First-principles data

Crystal & Case & Functional & Remark & Mean internuclear distance r of the bonds taking part in the stretch [Å] \\
\hline
amorphous SiO$_2$ slab bearing 4.1 OH per square nanometer of surface & band of the C-C stretch of CH3 bonded to C (mixed with the N-C stretch of CH2 bonded to C and N; the lower in wavenumber of 2 such; one mode per cell) at the reacting site after the step (O)2Hf(NEtMe)2* + H2O → (O)2Hf(NEtMe)(OH)* + HNEtMe (earlier: Hf(NEtMe)4 binds at O-H and loses NEtMe as HNEtMe, then the grafted group loses NEtMe as HNEtMe to another O-H), slab model with a cell area of 1.5 nm² & rev-vdW-DF2 & one small patch, and a learned potential made the glass; the product may have lower forms & 1.529 \\